{"formula": "the second transition state in the aqueous cleavage of the Hf-O bond of Hf(OH)3-OY(OH)2(H2O) (a cluster model of doped or mixed HfO2) by HF2⁻", "case": "3 further explicit waters, etchant at 1 mol/L, a path on which the metal first binds the new group; at this point: Hf-F forms", "xc": "B3LYP-D4/C-PCM", "d(Hf–O) for the bond to the leaving group [angstrom]": 2.161, "imaginary frequency (absolute value) [cm⁻¹]": 132, "r(Hf–F, forming) [angstrom]": 2.714, "angle between the forming bond and the leaving-group bond [degrees]": 71}
{"formula": "amorphous phase of In-Ga-Zn-O with 1:3:6 cation stoichiometry", "case": "In atom (bonded to 4 O; 2.99 Å from the defect) at interstitial H (charge -1; as H on metal; nearest metals Ga at 1.6 Å, Ga at 2.0 Å, Ga at 2.9 Å, In at 3.0 Å and Zn at 3.3 Å)", "xc": "DFT (r2SCAN)", "remark": "such values missed their lab check, which had only other elements; a learned potential made the glass; usually not the lowest form at this charge", "¹¹⁵In nuclear quadrupole coupling constant (C_Q) [MHz]": -168, "quadrupolar asymmetry": 0.27}
{"formula": "amorphous In-Ga-Zn oxide (In:Ga:Zn = 1:4:1)", "case": "Zn atom (bonded to 4 O; 3.93 Å from the defect) at an O vacancy (charge 0; the missing O was bonded to 2 Ga and 1 Zn; nearest metals Ga at 1.5 Å, Ga at 1.6 Å, Zn at 2.2 Å, Zn at 3.6 Å and Zn at 3.6 Å)", "xc": "DFT (r2SCAN)", "remark": "such values missed their lab check; a learned potential made the glass; the sign means little, as η is near 1", "electric quadrupole interaction constant C_Q(⁶⁷Zn) [MHz]": -15.1, "quadrupolar asymmetry": 0.97}
{"formula": "amorphous In-Ga-Zn oxide (In:Ga:Zn = 2:1:3)", "case": "O atom (bonded to 3 In and 1 Zn; 3.31 Å from the defect) at an O vacancy holding one H (charge -1; as H on metal; the missing O was bonded to 2 In and 1 Ga; nearest metals In at 1.9 Å, Ga at 1.9 Å, In at 2.4 Å, Zn at 2.6 Å and Zn at 3.3 Å)", "xc": "DFT (r2SCAN)", "remark": "such values missed their lab check; a learned potential made the glass; it may ionize in a larger cell; metals trap two of the electrons, and in HSE06 such forms are almost never as stable as charge +1", "¹⁷O NMR quadrupolar coupling parameter C_Q [MHz]": 2.47, "quadrupolar asymmetry": 0.71}
{"formula": "amorphous In-Ga-Zn oxide (In:Ga:Zn = 2:3:1)", "case": "Ga atom (bonded to 4 O; 2.51 Å from the defect) at interstitial H (charge -1; as H on metal; nearest metals Ga at 1.7 Å, Zn at 1.7 Å, Ga at 2.5 Å, In at 3.5 Å and In at 3.6 Å)", "xc": "DFT (r2SCAN)", "remark": "not checked against measurements; a learned potential made the glass; usually not the lowest form at this charge; includes a lasting rearrangement of the glass; without the cell's charged background, about 0.2 eV higher per unit of positive charge; with the core hole its sign may differ", "initial-state chemical shift of the Ga 1s binding energy from its mean in the defect-free film [eV]": 0.03, "initial-state Ga 1s core-level shift (CLS) from the same atom's binding energy in the pristine structure [eV]": 0.02}
{"formula": "interstitial O defect in the near-interface region of a SiO2/4H-SiC(1-100) stack", "case": "a-SiO2, 0.1 Å from interface 2, bonding 1 C + 2 Si (charge +2) / 2 Si (charge -2)", "xc": "hybrid DFT (HSE06)", "remark": "one site in one model; a metastable level; its rebonding leaves an atom further out short of a bond; its depth differs with its charge; this method missed its lab check", "thermodynamic transition level ε(-1/-2) relative to the 4H-SiC valence band maximum [eV]": 2.17, "-1/-2 transition level below the CBM of 4H-SiC [eV]": 0.97, "Et − Ev (-1/-2), a-SiO2 [eV]": 4.66, "(-1/-2) charge transition level below the CBM of amorphous SiO2 [eV]": 2.81}
{"formula": "GaAs", "case": "Rh interstitial defect (Rh_i), spin state with total moment 1 μB for defect charge 0 and 0 μB for defect charge -1", "xc": "DD-r2SCAN", "remark": "other motions may carry the capture; one vibration describes it poorly; such barriers missed their lab check, and real ones can be far lower", "Marcus activation energy for hole capture by the defect in charge state -1 [eV]": 0.20}
{"formula": "bixbyite In2O3", "sg": "Ia-3, #206", "case": "Mo–N complex (Mo_In–N_O), charge +2, C1 symmetry, local vibrational mode: the 2nd highest of 4 found about its light atoms, mostly of atoms other than the defect's N", "xc": "DFT (r2SCAN)", "mode kinetic energy fraction on O at 2.64 Å from the defect's N": 0.41, "fraction of the mode's kinetic energy on a nearby O atom": 0.14, "mode kinetic energy fraction on O at 2.85 Å from the defect's N": 0.12, "fraction of the mode's kinetic energy on a Mo atom 1.75 Å from the defect's N atom": 0.04, "mode kinetic energy fraction on O at 2.73 Å from the defect's N": 0.03}
{"formula": "HfO2", "sg": "Pca21", "case": "N on O's site, on the O site with 3 Hf neighbours at a mean 2.10 Å, net spin 0 μB at charge +3 and 1 μB at charge +2", "xc": "hybrid DFT (HSE06)", "remark": "it has rearranged away from the named sites", "configuration coordinate displacement ΔQ for the +3/+2 transition [amu^½ Å]": 5.35, "max. atomic displacement, +3/+2 [angstrom]": 0.64}
{"formula": "initially bare Si(111), with adatoms and rest atoms (2×2), after adsorbing 1.3 Br per nm²", "case": "1.53 nm² cell", "xc": "rev-vdW-DF2//r2SCAN+rVV10", "remark": "r2SCAN+rVV10 missed its lab check on level shifts", "E_vac(modified) − E_vac(unmodified), each relative to the potential deep in the slab [eV]": 0.15}
{"formula": "fluorinated wurtzite ZnO(10-10), with 11.9 F per nm²", "case": "Zr atom (in Cl3Zr; bonded to 3 Cl, and to 2 F and O of the surface) of reacted ZrCl4 (split into Cl3F2Zr (with F2 from the slab, on O and Zn) and Cl (on Zn)), coverage 0.75 per nm²", "xc": "r2SCAN on r2SCAN+rVV10 geometries", "remark": "the surface is metastable, as it has a lower form; other products may be lower; less sure, as electrons probably drifted into a level that the hole pulls down", "Bader charge on Zr in the core-hole state, including the charge of the hole [e]": 2.57, "ΔN_Bader of the adsorbate (core-hole state minus ground state, overestimates charge transfer)": 0.53}
{"formula": "WOF* dissociation into WF* and O* on the Si-terminated (112) surface of tetragonal WSi2 with 9.6 preadsorbed F atoms per nm²", "case": "A = 1.24 nm²", "xc": "rev-vdW-DF2", "remark": "this method missed its lab check on clean surfaces' barriers; the surface itself rearranges; the barrier may be too high, as the path starts above the reactants' lowest state; may include a further rebuilding of the surface", "reverse activation energy relative to the separately adsorbed products [eV]": 1.50}
{"formula": "3C-SiC(001) (2×1), H-covered apart from the site", "case": "reaction C2H5* → H* + C2H4(g) (β-hydride elimination; the group's β H atom goes to the Si atom that bore the alkyl) at the two atoms of one dimer (Si-C2H5 and Si-H), surface supercell of 1.52 nm²", "xc": "transition-state theory on RPBE//r2SCAN+rVV10", "remark": "not checked against measurements; a lower path may exist; other bonds change too", "log10 of the rate coefficient for crossing the barrier, in s⁻¹, at 1100 °C": 0.1, "log10 of the rate coefficient for crossing the barrier, in s⁻¹, at 1350 °C": 2.1, "log10 of the rate coefficient for crossing the barrier, in s⁻¹, at 1600 °C": 3.6}
{"formula": "amorphous In-Ga-Zn oxide (In:Ga:Zn = 3:2:1)", "case": "Ga atom (neighbours O at 1.83, 1.85 and 1.91 Å; H at 1.59 Å; nearest metal Zn at 3.08 Å; 1.59 Å from the defect) at interstitial H (charge -1; as H on metal; nearest metals Ga at 1.6 Å, In at 2.3 Å, Zn at 2.7 Å, In at 2.8 Å and In at 3.3 Å)", "xc": "LAK ΔSCF on r2SCAN geometries", "remark": "not checked against measurements; a learned potential made the glass; usually not the lowest form at this charge; without the cell's charged background, about 0.2 eV higher per unit of positive charge", "Ga 2p BE shift vs. mean Ga BE of the defect-free film [eV]": -0.15}
{"formula": "CoAl", "sg": "Pm-3m", "case": "cleavage on the (211) plane, cut between atomic planes 1.15 Å apart, with Co and Al outermost on both sides", "xc": "DFT (r2SCAN)", "remark": "alternating moments, which are left out, would lower it", "traction at a rigid opening displacement of 1.4 Å [GPa]": 22.3, "traction at a rigid opening displacement of 1.9 Å [GPa]": 12.3, "traction at a rigid opening displacement of 2.6 Å [GPa]": 5.08, "traction at a rigid opening displacement of 3.6 Å [GPa]": 1.51}
{"formula": "TaN(100) (cubic, clean, distorted)", "case": "C atom (bonded to 3 H and N; one of 4 alike) of intact adsorbed Hf(NEtMe)4, adsorbate coverage of 0.65 per nm²", "xc": "r2SCAN ΔSCF on r2SCAN+rVV10 geometries", "remark": "its lab check passed, but had no case like this; the thin slab distorts; the surface is metastable, as it has a lower form; the slab is probably too thin, so it may be 0.4 eV off; the hole is probably overscreened in this small cell", "C 1s core-level binding energy relative to EF (calibrated against one experimental peak) [eV]": 286.29}
{"formula": "dimerized Ge(100)-(2×1) surface with one H per dimer atom, after 3.1 O/nm² are adsorbed", "case": "removal of one surface atom as Ge(g), cell area 1.28 nm²", "xc": "RPBE//r2SCAN+rVV10", "remark": "not checked against measurements; a rebuilt layer, which a real surface needn't reach; an upper bound", "E_removal (easiest site found, any ligands from the surface) [eV]": 3.82}
{"formula": "beta-Ga2O3", "sg": "C2/m", "case": "Be on Ga's site next to Mg on Ga's site, charge -1, spin 1/2, on the Ga site with 4 O at a mean 1.84 Å and the Ga site with 6 O at a mean 2.00 Å, about C1 symmetry, nucleus: Ga with 4 O at 1.81 to 1.91 Å, 1.91 Å from the atom with the most spin", "xc": "DD-PBE0 on HSE06 geometries", "remark": "the isotropic part lacks core polarization", "isotropic hyperfine parameter a(⁶⁹Ga) [MHz]": -80.3, "Ga-69 dipolar hyperfine constant A_dip (A∥ = A_iso + 2A_dip) [MHz]": -1.39}
{"formula": "surface step SiH3N(CH3)2(ads) → N(CH3)2(ads) + SiH3(ads) on Ni/Si-terminated NiSi(111) with a preadsorbed PF3 coverage of 2.6 nm⁻²", "case": "A = 1.16 nm²", "xc": "r2SCAN+rVV10//rev-vdW-DF2", "remark": "the same calculation in rev-vdW-DF2 missed its lab check on clean surfaces' barriers; the saddle has no imaginary mode on a rigid slab; the layer rearranges into a higher form than its reference, and a lower one may exist", "transition-state level on the energy profile, with the gas-phase reactant as zero [eV]": -1.15}
{"formula": "θ-Al2O3", "case": "F–vacancy complex (F_O–V_O), charge 0, spin 1/2, on the O site with 3 Al at a mean 1.83 Å and the O site with 3 Al at a mean 1.79 Å, about C1 symmetry, nucleus: O with 4 Al at 1.84 to 2.00 Å, 3.21 Å from the atom with the most spin", "xc": "PBEsol on HSE06 geometries", "¹⁷O Fermi contact term [MHz]": -30.1, "axial component of the ¹⁷O hyperfine tensor, (A∥ − A_iso)/2 [MHz]": -3.28, "nuclear quadrupole coupling constant of ¹⁷O [MHz]": -0.68, "atomic spin population (Voronoi partitioning) [electrons]": 0.026}
{"formula": "adsorbed SiH3Cl → adsorbed SiH3 + adsorbed Cl on Co/Si-terminated CoSi(100) bearing 1.3 iPr-amd ligands per nm²", "case": "1.56 nm² cell, iPr-amd: N,N'-diisopropylacetamidinate", "xc": "r2SCAN+rVV10//rev-vdW-DF2", "remark": "not checked against measurements; it may split as it lands; the slab's lower magnetic state isn't used", "reaction energy with each species adsorbed separately [eV]": -0.27}
{"formula": "A-type La2O3", "case": "F–vacancy complex (F_O–V_O), charge -1, spin 1, on the O site with 6 La at a mean 2.73 Å and the O site with 4 La at a mean 2.39 Å, about Cs symmetry, nucleus: La with 7 O at 2.36 to 2.78 Å, 5.37 Å from the atom with the most spin, mean of 2 alike", "xc": "PBEsol on HSE06 geometries", "remark": "hardly checked against measurements for such a metal; the orbital term is left out, and may be large; the isotropic part lacks core polarization", "¹³⁹La isotropic hyperfine coupling constant [MHz]": -5.10, "lanthanum-139 axial hyperfine parameter b (with A∥ = a + 2b) [MHz]": 0.87}
{"formula": "w-Al0.67Sc0.33N:(Hf,C) with Hf substituting 8.33% of cations and C substituting 8.33% of anions", "case": "single-domain, fully relaxed Al28Sc16Hf4C4N44 supercell, one special quasi-random structure", "xc": "hybrid DFT (HSE06)", "remark": "the same calculation in r2SCAN+rVV10 missed its lab check", "d33 piezoelectric coefficient [pm/V]": 34.7, "d31 piezoelectric coefficient [pm/V]": -11.9, "d15 piezoelectric coefficient [pm/V]": -1.5, "d33,f (clamped film, along c) [pm/V]": 17.05}
{"formula": "HfSiO4", "sg": "I41/amd, #141", "case": "substitutional Sc on the Hf site (Sc_Hf), charge -1, atom: Si with 4 O at 1.61 to 1.63 Å, 3.0 Å from the defect", "xc": "DFT (r2SCAN)", "Si Bader charge q (ground state) [e]": 3.19, "shift in the QTAIM atomic charge of Si from its value in the defect-free crystal [e]": 0.00}
{"formula": "cubic BN (F-43m) with Se on 1.56% of the N sites (1.3×10²¹ cm⁻³)", "case": "periodic array of neutral dopants, at the undoped r2SCAN lattice, no spin-orbit coupling", "xc": "HSE06 on r2SCAN geometries", "remark": "this method missed its lab check", "theoretical change in Eg with doping (host-like valence edge to host-like conduction edge) [eV]": -0.269}
{"formula": "aqueous oxidation of the Ge-Ge bond of Ge(OGeH3)2(GeH3)-GeH3 (a cluster model of germanium under its native oxide) by HO2⁻", "case": "3 additional explicit water molecules, 1 M etchant, stepwise oxidation", "xc": "ωB97M-V/SMD//B3LYP-D4", "remark": "this method missed its lab check; the vibrations don't confirm a saddle", "electronic energy of the first saddle point (Ge–O bond formation) measured from the separated reactants [kJ/mol]": -32.8}
{"formula": "amorphous phase of In-Ga-Zn-O with 1:1:2 cation stoichiometry", "case": "O atom (neighbours Zn at 1.97 Å (which has 4 O), Zn at 1.97 Å (4 O), Ga at 2.00 Å (5 O), Zn at 2.08 Å (4 O); 2.56 Å from the defect) at an O vacancy (charge +2; the missing O was bonded to 4 Zn; nearest metals Zn at 1.9 Å, Zn at 2.2 Å, Zn at 2.4 Å, Zn at 2.7 Å and Zn at 2.9 Å), 1 eV broadening, energies calibrated against the measured ZnO peak", "xc": "LAK with a full core hole on r2SCAN geometries", "remark": "such values missed their lab check; a learned potential made the glass", "O K-edge onset energy (σ = 0.25 Mb) [eV]": 531.78, "center of mass of the O K-edge XAS spectrum between 528 and 548 eV [eV]": 538.47, "energy of the absorption maximum in the single-peaked O K-edge spectrum [eV]": 535.3}
{"formula": "the reaction Ru(dmpd)2* → Ru(CH3C(CH)CHC(CH2)CH3)(dmpd)* + H* on Ru(0001) precovered with 7.5 CO per nm²", "case": "1.59 nm² cell, dmpd: 2,4-dimethylpentadienyl", "xc": "rev-vdW-DF2", "length of the breaking C-H bond in the transition state [angstrom]": 1.63, "imaginary frequency of the transition state (magnitude, rigid slab) [cm⁻¹]": 978, "net atomic Bader charges summed over the adsorbate in the transition state [e]": 0.39, "zero-point energy correction to the forward activation energy [eV]": -0.15}
{"formula": "pristine MgO(100)", "case": "surface Mg atom (bonded to 3 O, and to Cl of the adsorbate; 0.4 Å above the adsorbate-free surface's top heavy atom) beside the adsorbed product of the step TiCl4 → TiCl3* + Cl*, adsorbate coverage of 0.71 per nm²", "xc": "HSE06 ΔSCF on r2SCAN+rVV10 geometries", "remark": "its lab check passed, but had no case like this; its calibration, in a metal, may not carry over; the product may have lower forms", "EB(Mg 2p3/2) (adsorbate-free surface E_vac = 0, calibrated to one experimental line) [eV]": 53.72}
{"formula": "α-cristobalite SiO2(101) with a single-silanol density of 4.9 nm⁻²", "case": "band of the Si-O stretch of OH bonded to Hf and Si (one mode per cell) at the reacting site before the step O-HfBr3* + H2O → O-HfBr2(OH)* + HBr (earlier: HfBr4 binds at O-H and loses Br as HBr), simulation cell of 1.6 nm²", "xc": "r2SCAN+rVV10", "remark": "not checked against measurements; less sure, as it couples to atoms that were held", "surface-normal component of the infrared intensity per cell [km/mol]": 38}
{"formula": "gaseous Se(tBu)2", "case": "name: bis(tert-butyl)selenium", "xc": "binary-encounter-Bethe (BEB) theory on G0W0 levels//ωB97X-D3(BJ)", "remark": "not checked against measurements", "total cross section for ionization by electron impact at 8 eV [Å²]": 0.0275, "total cross section for ionization by electron impact at 10 eV [Å²]": 0.691, "total cross section for ionization by electron impact at 12 eV [Å²]": 1.79, "total cross section for ionization by electron impact at 15 eV [Å²]": 4.81, "total cross section for ionization by electron impact at 20 eV [Å²]": 11.4, "total cross section for ionization by electron impact at 30 eV [Å²]": 20.7}
{"formula": "clean Rh(111)", "case": "band of the skeletal bend at CH bonded to two C and Rh (mixed with the skeletal bend at Rh bonded to two C and 9 Rh; the highest in wavenumber of 3 such; one mode per cell) at the reacting site before the step C5H5* + H* → CpH (earlier: CpH dissociates at a bond to H), simulation cell of 1.0 nm²", "xc": "DFT-PBEsol", "remark": "not checked against measurements", "surface-normal component of the infrared intensity per cell [km/mol]": 0.2}